{"formula": "MgO(100) (clean surface)", "case": "surface Mg atom (bonded to 5 O, and to Cl of the adsorbate; level with the adsorbate-free surface's top heavy atom) beside the adsorbed product of the step Si2Cl6 → SiCl3* + SiCl3* (SiCl3 = trichlorosilyl), surface coverage 0.71 nm⁻²", "xc": "HSE06 ΔSCF on r2SCAN+rVV10 geometries", "remark": "its lab check passed, but had no case like this; its calibration, in a metal, may not carry over; the product may have lower forms", "BE(Mg 2p3/2) relative to E_vac of the surface prior to adsorption (single-line experimental calibration) [eV]": 54.09}
{"formula": "amorphous oxide of Ga and Zn in the atomic ratio 5:1", "case": "O atom (bonded to 3 Ga at 1.85 to 1.89 Å), no defects, quench #5", "xc": "LAK on r2SCAN geometries", "remark": "such values missed their lab check; a learned potential made the glass", "¹⁷O C_Q [MHz]": 5.23}
{"formula": "a-In–Ga–Zn–O with cation ratio In:Ga:Zn = 1:3:6", "case": "In atom (bonded to 6 O at 2.11 to 2.37 Å), no defects, quench #6", "xc": "r2SCAN with semicore states", "remark": "such values missed their lab check, which had only other elements; a learned potential made the glass", "¹¹⁵In quadrupolar coupling constant C_Q [MHz]": 190}
{"formula": "Co2Si (dicobalt silicide)", "sg": "No. 62", "case": "vacancies created by randomly removing Co atoms, 18% Co-site defects, equivalent to 12.0 in every 100 lattice sites, spins initialized ferromagnetically, lattice vibrations neglected, direction-averaged", "xc": "LDA + Kubo-Greenwood on PBEsol geometries", "remark": "may be somewhat high, as the method gives the perfect crystal a resistivity too; the host has few or slow carriers, so it may be off severalfold; any ferromagnetism of this host is weak, and may not be real; a cell changed shape, which a film might not allow", "spin-up residual resistivity (spin parallel to the initial moments) [uOhm cm]": 340, "single-spin-channel residual resistivity ρ0 (spin antiparallel to the initial magnetisation) [uOhm cm]": 350}
{"formula": "Pca2_1 Hf0.5Zr0.5O2 (010) slab in vacuum (3 cation layers)", "case": "polar c axis, layer-by-layer Hf/Zr ordering, no adsorbates", "xc": "one-shot HSE06 on r2SCAN+rVV10 orbitals and geometries", "remark": "not checked against measurements; it may have no barrier to the lower form; only metastable; the k-mesh can miss a band edge", "lower-vacuum-level-side electron affinity [eV]": 2.81}
{"formula": "a-In–Ga–Zn–O with cation ratio In:Ga:Zn = 2:1:2", "case": "O atom (bonded to 1 In and 2 Ga; 3.10 Å from the defect) at an O vacancy (charge 0; the missing O was bonded to 2 Ga and 1 Zn; nearest metals Ga at 1.3 Å, Zn at 1.9 Å, Ga at 2.7 Å, Zn at 2.8 Å and In at 3.4 Å)", "xc": "HSE06 on r2SCAN geometries", "remark": "such values missed their lab check; a learned potential made the glass; includes a lasting rearrangement of the glass", "¹⁷O C_Q [MHz]": 5.78}
{"formula": "single O2 molecule + free-standing graphene with a 6-atom, single-hexagon pore", "xc": "RPBE-D3(0) on r2SCAN+rVV10 geometries", "remark": "r2SCAN+rVV10 missed its lab check on the few such cases measured; one such state, which may not be the lowest", "reaction energy for dissociative chemisorption from the gas phase [eV]": -9.26}
{"formula": "In2O3 (Ia-3) with Te on 3.12% of the In sites (9.5×10²⁰ cm⁻³)", "case": "periodic array of neutral dopants, site beside 6 O, at the undoped r2SCAN lattice, site symmetry 3, no spin-orbit coupling", "xc": "r2SCAN", "remark": "not checked against measurements; another form is close in energy, and other methods may prefer it", "shift of the valence band maximum on doping, referenced to the host atomic cores [eV]": -0.043, "unfolded spectral weight of the valence band maximum [%]": 92, "percentage contribution of tellurium to the valence band maximum (VBM) [%]": 0.2, "conduction-band shift ΔEc relative to the undoped crystal, aligned at the host cores [eV]": 0.417, "conduction-band-edge spectral weight after doping [%]": 61, "tellurium character of the conduction band edge [%]": 9.3}
{"formula": "β-silicon nitride", "case": "vacancy–hafnium complex (V_N–Hf_Si), N site surrounded by 3 Si atoms averaging 1.74 Å away, m_tot(q = -1) = 0 μB, m_tot(q = -2) = 1 μB, q = -1 not in its ground-state configuration", "xc": "DD-r2SCAN", "ΔQ (-1/-2) [amu^½ Å]": 1.53, "peak atomic displacement for the -1/-2 charge-state pair [Å]": 0.08}
{"formula": "amorphous oxide of Ga and Zn in the atomic ratio 2:1", "case": "Ga atom (bonded to 4 O; 3.53 Å from the defect) at an O vacancy holding one H (charge -1; as H on metal; the missing O was bonded to 3 Ga; nearest metals Ga at 1.5 Å, Ga at 2.0 Å, Zn at 2.7 Å, Ga at 2.8 Å and Zn at 3.4 Å)", "xc": "r2SCAN", "remark": "not checked against measurements; a learned potential made the glass; metals trap two of the electrons; without the cell's charged background, about 0.2 eV higher per unit of positive charge; with the core hole its sign may differ", "Ga 1s XPS binding energy shift (initial-state approximation) referenced to the mean of all Ga sites in the defect-free film [eV]": -0.42, "Ga 1s BE shift (initial state only, same atom, defective minus pristine) [eV]": -0.20}
{"formula": "polar o-ZrO2 (Pca21) with 12.5% Al on the cation sublattice in adjacent-site clusters and 3.12% compensating vacancies on the O sublattice", "case": "no applied stress, Zr28Al4O62 model cell, single-domain crystal, axis convention: 1 the longest axis, 3 parallel to P on the fluorite-referenced branch", "xc": "r2SCAN", "remark": "not checked against measurements", "elastic stiffness C11 [GPa]": 272, "elastic stiffness C22 [GPa]": 346, "elastic stiffness C33 [GPa]": 356, "elastic stiffness C23 [GPa]": 104, "elastic stiffness C13 [GPa]": 73, "elastic stiffness C12 [GPa]": 105}
{"formula": "Nb solute at the Σ5(310)[001] STGB in fcc Rh", "case": "1 solute atom per 0.91 nm²", "xc": "PBEsol", "remark": "the same calculation in r2SCAN missed its lab check", "E_seg at the most favorable segregation site, relative to a substitutional site in bulk Rh (negative if bound) [eV]": -0.22}
{"formula": "bare monoclinic-phase ZrO2 (-111) substrate", "case": "Zn atom (bonded to 2 C, and to 2 O of the surface) of intact adsorbed ZnEt2, surface coverage 0.75 nm⁻²", "xc": "r2SCAN ΔSCF on r2SCAN+rVV10 geometries", "remark": "not checked against measurements", "Zn 2p3/2 binding energy shift with respect to the Zn atom bonded to 2 C in ZnEt2 vapour [eV]": -2.20, "initial-state part of the Zn 2p3/2 shift (relative to Zn bonded to 2 C in gaseous ZnEt2) [eV]": -0.74, "final-state (screening) part of the Zn 2p3/2 shift (relative to Zn bonded to 2 C in gaseous ZnEt2) [eV]": -1.46}
{"formula": "wurtzite AlN", "sg": "P63mc", "case": "Na on Al's site, charge -1, spin 1/2, about Cs symmetry", "xc": "r2SCAN on HSE06 geometries", "net unpaired spin on all aluminum atoms combined [electrons]": -0.01, "net unpaired spin on all nitrogen atoms combined [electrons]": 0.98, "net unpaired spin on all sodium atoms combined [electrons]": 0.03}
{"formula": "GaAs(110) (clean surface)", "case": "C atom (bonded to H, O and 2 C) of intact adsorbed AlMe2(OiPr), surface coverage 0.74 nm⁻²", "xc": "PBEsol ΔSCF on r2SCAN+rVV10 geometries", "remark": "not checked against measurements", "C 1s CLS (zero at C attached to H, O and 2 C in gas-phase Me2AlOiPr) [eV]": -0.70}
{"formula": "substitutional S at the Mo site 4.6 Å below the Mo/Si-terminated (110) surface of tetragonal MoSi2", "case": "off-site relaxation of S", "xc": "rev-vdW-DF2", "signed vertical distance of S above the clean slab's top atoms [Å]": -4.05, "S displacement from the ideal lattice site [Å]": 0.89, "d_min(S–Si) [Å]": 2.28, "d_min(S–Mo) [Å]": 2.56, "net Bader charge of S [e]": -1.28, "largest host-lattice atomic displacement u_max [Å]": 0.34}